DFT results

Q: What does optB88-vdW give for molybdenum(IV) sulfide (MoS2) (P63/mmc) (2H polytype, in tension along [10-10], other stresses relaxed) (remark: not checked against measurements)?
A: The engineering strain corresponding to the ideal tensile strength is 25 %.